Simulation summary

ordered Si0.375Ge0.625 in P-43m, cubic by TPSS (remark: doubtful: it includes the strain energy of another functional's geometry) => formation energy per atom 0.04 eV atom⁻¹
Cs2TlTaSe4 in I-42m, tetragonal by GGA-PBEsol => formation energy per atom -0.93 eV atom⁻¹
CaAg3Al2 in Cmmm, orthorhombic by GGA-PBEsol => formation energy per atom -0.30 eV atom⁻¹
Ba10CaLa in I4/mmm by rMS-RPBEl => formation energy per atom 0.06 eV atom⁻¹
Zr2SnPtS8 in P3m1, trigonal by DFT-LDA (remark: doubtful: it includes the strain energy of another functional's geometry) => formation energy per atom -1.10 eV atom⁻¹
NaScRuH6 in F-43m, cubic by r²SCAN => formation energy per atom -0.50 eV atom⁻¹
HfSiC2 in P3m1 by OFR2 => formation energy per atom -0.16 eV atom⁻¹
Ca2Ag3AuIn2 in P-4m2, tetragonal by HSE => formation energy per atom -0.38 eV atom⁻¹